First-principles data

ωB97X-D3(BJ) run on gaseous AsH(NEtMe)2, name: bis(ethylmethylamino)arsine finished: charge on the As atom from Hirshfeld population analysis (HPA) = 0.25 e, Hirshfeld partial charge on the terminal hydrogen bound to the central arsenic = -0.03 e, Hirshfeld charge on each ethylmethylamido ligand = -0.11 e